Computed values

- diamond cubic Si, vanadium in an interstitial position, charge +2, spin 3/2, about Td symmetry, nucleus: V with 10 Si at 2.47 to 2.76 Å, part of the defect and with the most spin: DD-PBE0 on HSE06 geometries (remark: transition-metal guests' couplings missed their lab check; the orbital term is left out, and may be large) isotropic ⁵¹V hyperfine coupling constant -54.2 MHz, vanadium-51 axial hyperfine parameter b (with A∥ = a + 2b) 0.00 MHz
- gas-phase reaction WCl5 → WCl4 + Cl: a collision-limit estimate on r²SCAN-D4//PBE0-D3(BJ) (remark: not checked against measurements; spin-orbit coupling is treated only roughly) upper-limit estimate of log10(k∞ / s⁻¹) at T = 200 °C -14.1, upper-limit estimate of log10(k∞ / s⁻¹) at T = 300 °C -8.8, upper-limit estimate of log10(k∞ / s⁻¹) at T = 400 °C -5.0
- isolated neutral V–Mn diatomic system, lowest electronic state found, relative to the separate atoms: scalar-relativistic r²SCAN (remark: not checked against measurements; r2SCAN's free V atom has a configuration that isn't the lowest in CCSD(T)) pair interaction energy at an interatomic distance of 0.8 Å 149.8 eV, pair interaction energy at an interatomic distance of 0.9 Å 83.93 eV, pair interaction energy at an interatomic distance of 1 Å 46.58 eV, pair interaction energy at an interatomic distance of 1.1 Å 24.43 eV, pair interaction energy at an interatomic distance of 1.2 Å 11.50 eV, pair interaction energy at an interatomic distance of 1.3 Å 4.407 eV
- antipolar orthorhombic (Pbca) ZrO2 with Te on 12.5% of the cation sites, stress-free, one quasi-random Zr28Te4O64 cell: DFT-PBEsol (remark: not checked against measurements) energy relative to the polar orthorhombic Pca2_1 phase 7.2 meV per formula unit
- the first transition state in the aqueous oxidation of the Ge-Si bond of Ge(SiH3)(OH)2-SiH3 (a cluster model of SiGe) by HO2⁻, 4 further explicit waters, etchant at 1 mol/L, multistep oxidation; at this point: Si-O forms: ωB97M-V/SMD//B3LYP-D4 Wiberg bond order (WBO) of the germanium–silicon bond to the leaving group 0.93, IAO atomic charge at the Ge centre 0.81 e, IAO charge q(Si) of the leaving atom 0.49 e
- F2 adsorbed at the bare (111) facet of Cu2O, coverage 0.81 per nm², reacted: split into 2 × F (on Cu), 1 F-F bond opened: r²SCAN+rVV10 (remark: not checked against measurements; the gap nearly closes, so it's sensitive to the cell and method; distant slab atoms move, so it may depend on the cell's size; the surface is metastable, as it has a lower form) E_ads for reactive adsorption from the gas phase (negative if exothermic) -6.47 eV
- H interstitial near the Si4O5N2–Si(001) interface, 5.5 Å into the Si from interface 1, bonded to 2 Si at charge +1, bonded to 1 Si at charge -1: DFT-HSE06 (remark: one site in one model; a metastable level; this method missed its lab check) unrelaxed charge transition level (+1 → 0, initial-state geometry) with respect to the valence band top of Si 1.00 eV, lattice relaxation energy following the vertical +1 → 0 transition 0.10 eV, unrelaxed charge transition level (0 → +1, initial-state geometry) with respect to the valence band top of Si 0.81 eV, lattice relaxation energy following the vertical 0 → +1 transition 0.10 eV, configuration coordinate displacement ΔQ for the +1/0 transition 1.3 amu^½ Å
- SiCl2⁻ formation through loss of neutral PH3 in DEA to gaseous SiCl2(PH3): CCSD(T)//ωB97X-D3(BJ) (remark: not checked against measurements) thermodynamic energy threshold E_thr at 0 K -0.90 eV